PbAu4SiP2As2 (Amm2) by PET-OMat-S (machine-learned potential) (remark: without LO-TO splitting) -> ω_max(Γ) 384 1/cm
Co6TiGe3Si3 (P3m1), biaxial ε∥ = -3%, (0001) plane by r²SCAN -> net spin moment 0.07 μ_B/atom
PtWS4 (I-4) by GGA-PBE -> formation energy per atom -0.18 eV per atom
WTa (Cmmm), +2% axial strain in the [010] direction by GGA-PBE -> density of states N(E) averaged over approximately EF ± 0.2 eV 0.737 states/eV per atom, mean Fermi speed 6.484 10⁵ m/s, energy relative to the unstrained structure 4.871 meV per atom, uniaxial stress (tension positive) 4.608 GPa
AlScGa4N6 (Cm) by r²SCAN -> atomic volume 11.7 Å^3/atom
inverse perovskite SnCa3O by rSCAN (remark: doubtful: it includes the strain energy of another functional's geometry) -> formation energy per atom -1.82 eV per atom
Si3CSn2 (P3m1), biaxial ε∥ = +1.5%, (0001) plane by SCAN -> energy relative to the unstrained structure 5.252 meV per atom, average in-plane normal stress (+ tensile, − compressive) 2.674 GPa
NbTiSr2O6 (P4/mmm) by LDA (remark: doubtful: it includes the strain energy of another functional's geometry) -> formation energy per atom -3.39 eV per atom